Computed values

the study of adsorption in HSE06 (starting from r2SCAN's structures) predicts that Hf2PSe2 (0001) (R-3m, #166) has a HSE06 ΔE_ads(H) of 1.17 eV.
the study of adsorption in HSE06 (starting from r2SCAN's structures) predicts that the (210) surface of HfZrSb (Pnma) has a HSE06 ΔE_ads(H) of -1.437 eV.
the study of adsorption in HSE06 (starting from r2SCAN's structures) gives ZnSrAsF (102) (P4/nmm, #129) (remark: at this coverage) a HSE06 ΔE_ads(H) of 1.01 eV.
the study of adsorption in HSE06 (starting from r2SCAN's structures) gives half-Heusler SnAuMg (111) (remark: on one of two sides that nearly tie) a HSE06 ΔE_ads(H) of -0.151 eV and a HSE06 adsorption energy difference E_ads(H) − E_ads(CO) of 0.17 eV.